Calculated properties

- glassy (Ta$_2$O$_5$)$_{0.527}$(SiO$_2$)$_{0.473}$: r2SCAN+rVV10 (remark: a learned potential made the glass) density 5.957 g/cm³, Young's modulus 84.691 GPa, mean coordination of the cations 5.092, mean bond length 1.862 Å, formation energy -3.001 eV/atom